First-principles data

compound; space group; case; theory; remark; result
clean (-111) face of HfO2 in the monoclinic phase; -; "O atom (bonded to H and C, and to Hf of the surface; donating an H bond to O) of intact adsorbed acetylacetone (enol), coverage 0.76 per nm²"; r²SCAN on r²SCAN+rVV10 geometries; at best metastable, as a reacted form is lower; "Bader charge of O (ground state) -1.23 e; Bader charge of O (with the core hole, counting its charge) -0.77 e; adsorbate's gain of Bader electrons with the core hole (which overstates the charge transfer) 0.26"
dried amorphous SiO2 substrate with exposed, strained silicon sites and 1.4 × 10¹⁴ free OH groups per cm²; -; "surface O atom (bonded to Si, and to Si of the adsorbate; 0.4 Å below the adsorbate-free surface's top heavy atom) beside reacted SiH4 (split into SiH3 (on O) and H (on Si)), coverage 0.69 per nm²"; r²SCAN on r²SCAN+rVV10 geometries; "one small patch, and a learned potential made the glass; the surface is metastable, as it has a lower form; other products may be lower"; "Bader charge of O (ground state) -1.63 e; Bader charge of O (with the core hole, counting its charge) -0.93 e"
monoclinic zirconium oxide; No. 14; Ba substituting for Zr (Ba_Zr), charge -2, atom: O with 2 Zr at 1.94 to 2.07 Å and 1 Ba at 2.42 Å, 2.4 Å from the defect; DFT (r2SCAN); HSE06 may give another structure; "Bader charge of O (ground state) -1.27 e; change in the Bader charge of O (from the perfect crystal) 0.03 e"
hydroxyl-terminated wurtzite ZnO(0001) with bridging OH at a surface density of 5.6 nm⁻²; -; "surface O atom (bonded to H and Zn, and to In of the adsorbate; donating an H bond to O; 0.6 Å above the adsorbate-free surface's top heavy atom) beside the adsorbed product of the step O-InMe2* + H2O → O-InMe(OH)* + CH4 (earlier: InMe3 binds at O-H and loses Me as CH4), coverage 0.92 per nm²"; r²SCAN on r²SCAN+rVV10 geometries; "the slab has an unscreened polarization field; the product may have lower forms"; "Bader charge of O (ground state) -1.33 e; Bader charge of O (with the core hole, counting its charge) -0.83 e"
amorphous Al2O3 bearing 7.2 OH groups per square nanometer; -; "surface O atom (bonded to H and 2 Al; donating an H bond to O; 2.5 Å below the adsorbate-free surface's top heavy atom) beside intact adsorbed WOCl4, coverage 0.90 per nm²"; r²SCAN on r²SCAN+rVV10 geometries; "one small patch, and a learned potential made the glass; the surface is metastable, as it has a lower form; a bond of the surface opens"; "Bader charge of O (ground state) -1.58 e; Bader charge of O (with the core hole, counting its charge) -0.93 e"
monoclinic IGZO; No. 10; H interstitial complexed with a Zn-on-Ga antisite defect (H_i–Zn_Ga), Ga and Zn ordered in rows, charge 0, atom: O with 1 Ga at 1.86 Å and 3 Zn at 1.94 to 2.23 Å, 1.9 Å from the defect; DFT (r2SCAN); -; "Bader charge of O (ground state) -1.29 e; change in the Bader charge of O (from the perfect crystal) 0.01 e"
beta-Ga2O3 (010) (clean surface); -; "surface O atom (bonded to 3 Ga; 1.7 Å below the surface's top heavy atom; one of 8 alike)"; r²SCAN on r²SCAN+rVV10 geometries; the surface is metastable, as it has a lower form; "Bader charge of O (ground state) -1.30 e; Bader charge of O (with the core hole, counting its charge) -0.80 e; range of the initial-state O 1s shifts over the like atoms (highest less lowest) 0.29 eV"
rutile stannic oxide; No. 136; Ta substituting for Sn complexed with N substituting for O (Ta_Sn–N_O), charge 0; DFT (r2SCAN); -; "Bader charge of O (one atom 2.1 Å from the defect's centre) -1.28 e; Bader charge of O (mean over 2 atoms 2.3 Å from the defect's centre) -1.28 e; Bader charge of O (one atom 2.4 Å from the defect's centre) -1.27 e; Bader charge of Sn (one atom 2.5 Å from the defect's centre) 2.52 e; Bader charge of Sn (one atom 2.8 Å from the defect's centre) 2.52 e; Bader charge of O (mean over 3 atoms 3.1 Å from the defect's centre) -1.29 e"
bixbyite indium sesquioxide; -; Ti substituting for In (Ti_In), charge +1, on the In site with 6 O at 2.13 to 2.23 Å; DFT (r2SCAN); -; "Bader charge of O (mean over 2 atoms 1.9 Å from the defect's centre) -1.26 e; Bader charge of O (mean over 2 atoms 2.0 Å from the defect's centre) -1.26 e; Bader charge of O (mean over 2 atoms 2.2 Å from the defect's centre) -1.28 e; Bader charge of In (mean over 6 atoms 3.4 Å from the defect's centre) 1.93 e; Bader charge of In (mean over 4 atoms 3.8 Å from the defect's centre) 1.94 e; Bader charge of O (one atom 4.3 Å from the defect's centre) -1.28 e"
monoclinic HZO; No. 7; H interstitial complexed with Al substituting for Hf (H_i–Al_Hf), polar orthorhombic phase, Hf and Zr in alternate (001) planes, charge 0; DFT (r2SCAN); -; "Bader charge of O (mean over 2 atoms 3.0 Å from the defect's centre) -1.33 e; Bader charge of Hf (one atom 3.2 Å from the defect's centre) 2.64 e; Bader charge of Zr (one atom 3.3 Å from the defect's centre) 2.67 e; Bader charge of Hf (one atom 3.4 Å from the defect's centre) 2.65 e; Bader charge of Zr (one atom 3.4 Å from the defect's centre) 2.65 e; Bader charge of O (one atom 3.6 Å from the defect's centre) -1.32 e"
Ru(0001) with one hcp-bound O atom per four top-layer Ru atoms (2×2 periodicity); -; "surface O atom (bonded to 3 Ru, and to Mo of the adsorbate; level with the adsorbate-free surface's top heavy atom) beside intact adsorbed MoCl5, coverage 0.99 per nm²"; r²SCAN on r²SCAN+rVV10 geometries; at best metastable, as a reacted form is lower; "Bader charge of O (ground state) -0.97 e; Bader charge of O (with the core hole, counting its charge) -0.70 e"
orthorhombic titanium monosilicide; No. 62; oxygen trapped by the titanium vacancy, O next to 1 Si and 2 Ti; DFT (r2SCAN); -; "Bader charge of O -1.46 e; Bader volume of O 11.4 Å³"